First-principles data

GGA-PBEsol predicts that the neutral Mo_V defect (next to 8 Mo and 6 V) in tetragonal V-Mo-Pd compound V3Mo2Pd (P4/mmm, #123) (relative to the pure elements, supercell of 24 atoms) has an E_f of 0.28 eV.
GGA-PBEsol predicts that the In_Cd defect in orthorhombic Ba2CdSe3 (barium cadmium selenide) (Pnma, #62) (substituted fraction x = 1/8) has a calculated largest E_g near the Fermi energy of 1.233 eV and a calculated energy of the lowest unoccupied state relative to the highest occupied state of 0.000 eV.
MACE-MPA-0 (machine-learned potential) gives rhombohedral Au-Ag-Zn compound Au2AgZn4 (R-3m, #166) a compression modulus of 84 GPa.
optPBE-vdW predicts that a (001) thin film of Ce1 Sb1 Te1 (film thickness ~9 Å) has a net magnetization of 0.26 μB/atom.
optB86b-vdW predicts that a (100)-oriented surface of tetragonal YMn2Si2 (yttrium manganese silicide) (I4/mmm, #139) (slab thickness = 5.8 Å) has a net magnetization of 0.77 μB/atom.
r²SCAN predicts that tetragonal strontium lanthanum gallate(100) (I4mm, #107) (slab thickness = 5.8 Å) has a calculated minimum direct band gap of 2.730 eV.
GAM predicts that a (11-20)-oriented surface of hexagonal BeHfSi (beryllium hafnium silicide) (P63/mmc, #194) (slab thickness = 3.7 Å) has a work function φ of 4.32 eV.
LDA predicts that the Pb_In defect in tetragonal Zr-Zn-In compound Zr3ZnIn2 (P4/mmm, #123) (substituted fraction x = 1/18) has a density of states within about 0.4 eV of the Fermi energy of 0.801 states/eV per atom.
HISS predicts that rhombohedral Hg1 Se1 Te4 Zn4(11-20) (R3m, #160) (slab thickness = 4.3 Å) has an E_vac − E_VBM of 6.17 eV.
r²SCAN predicts that the neutral Va_Hf defect in rhombohedral Hf2TaNbC4 (hafnium tantalum niobium carbide) (R-3m, #166) (cell size N_atoms = 32) has a density of states within about 0.4 eV of the Fermi energy of 0.219 states/eV per atom.
LDA gives a neutral In vacancy (next to 6 Ag and 2 In) in Sr3Ag8In3 (C2/m) (28-atom cell, from the pure elements) (remark: doubtful: it includes the strain energy of another functional's geometry) an E_f of 1.58 eV.
PBEsol+DMFT predicts that hexagonal perovskite barium nickel trioxide has a maximum long-time d-shell magnetic moment in the paramagnetic phase of 0.027 μB and a maximum instantaneous local moment of a d shell of 1.176 μB.
SG4 predicts that a (10-10)-oriented surface of rhombohedral Sc3O (scandium oxide) (R-3c, #167) (slab thickness = 4.8 Å) (remark: doubtful: it includes the strain energy of another functional's geometry) has a surface energy per unit area of 1.38 J m-2.
GGA-PBEsol gives the (001) surface of NiSeS (P213) (14.2 Å film) a surface energy per unit area of 0.39 J m-2.
r²SCAN gives a (11-20)-oriented surface of rhombohedral Zr2WVC4 (zirconium tungsten vanadium carbide) (R3m, #160) (slab thickness = 4.7 Å) a mean nearest-neighbour distance of 2.097 Å, a distance between the top and bottom atomic planes of the slab of 3.274 Å and a shortest interatomic distance d_min of 1.963 Å.
r2SCAN+D3(BJ)-ATM gives the Zr_W defect in monoclinic zinc tungsten oxide (substituted fraction x = 1/8) a cell spin magnetic moment of 2 μB and a maximum site-projected spin moment of 0.344 μB.
MS0 gives trigonal Ge2 O6 Zr1(10-11) (P-31m, #162) (slab thickness = 12.4 Å) (remark: doubtful: it includes the strain energy of another functional's geometry) a surface energy per unit area of 1.09 J m-2.
PET-OMat-S (machine-learned potential) predicts that the (010) surface of Ba5SnS6 (C2/m) (6.6 Å film) has a surface energy per unit area of 0.66 J m-2.
vdW-DF predicts that the Cl_Se defect (next to 1 Cd, 2 Hg and 1 Zn) in monoclinic Cd2HgZn3Se6 (cadmium mercury zinc selenide) (Cm, #8) (substituted fraction x = 1/18) (remark: doubtful: it includes the strain energy of another functional's geometry) has a substitutional energy of -0.17 eV.
HSE06+D3(BJ) gives HfSn2S4Se2 (C2/m) (remark: doubtful) a directionally averaged hole effective mass (harmonic mean) of 0.507 m0.
LDA predicts that monoclinic SrAgO2 (strontium silver oxide) (C2/m, #12) has a volume per atom of 14.6 A^3/atom.
HSE06 predicts that the Sb_Te defect in tetragonal Pd2MnTe4 (palladium manganese telluride) (I41/amd, #141) (substituted fraction x = 1/16) (remark: doubtful) has a substitutional energy of 0.12 eV.
PET-OMAD-S (machine-learned potential) predicts that tetragonal Hf4 P1 Si1 (P4/mcc, #124) has an arithmetic mean of the Voigt and Reuss shear moduli of 79.51 GPa, an E_VRH of 198.2 GPa, an elastic tensor component C11 of 232.7 GPa, an elastic tensor component C12 of 85.29 GPa, an elastic tensor component C13 of 85.87 GPa and an elastic tensor component C33 of 195.0 GPa.
HSE06 predicts that the Br_Se defect in tetragonal Cs4 Cu1 K1 O2 Se1 (P4/mmm, #123) (substituted fraction x = 1/4) has a substitutional energy of 0.15 eV.
r2SCAN+rVV10 gives the neutral Va_Ta defect (next to 5 Se and 1 Te) in triclinic Mo2 Se5 Ta2 Te3 (P1, #1) (relative to the pure elements, supercell of 24 atoms) an E_f of 3.37 eV.
r2SCAN+D3(BJ) predicts that CuSiP2 (I-42d) has a calculated energy gap of 0.00 eV.
MS2 gives hexagonal Au1 C2 Nb4 Si1 (P-6m2, #187) a density of states within about 0.4 eV of the Fermi energy of 0.474 states/eV per atom.
r²SCAN predicts that triclinic Ca3Ga3Si (calcium gallium silicide) (P-1, #2) has a lattice parameter a of 4.253 Å, a b lattice parameter of 5.960 Å and a unit-cell edge length c of 14.10 Å.
HSE06 gives the (100) surface of Zr2Co2Sn (P4/mbm) (14.2 Å film) a calculated energy gap of 0.00 eV.
MS-B86bl predicts that the (001) surface of CaPdAs2 (Cmcm) (9.3 Å film) has a density of states within about 0.2 eV of the Fermi energy of 0.527 states/eV per atom.
SG4 predicts that monoclinic Cd1 Cl1 O2 Sb1(110) (P21/m, #11) (slab thickness = 6.6 Å) has an electron affinity χ of 3.70 eV.
SevenNet-l3i5 (machine-learned potential) predicts that tetragonal Co-Ni-Cu compound CoNi2Cu (I4/mmm, #139) has a volume per atom of 11.0 A^3/atom.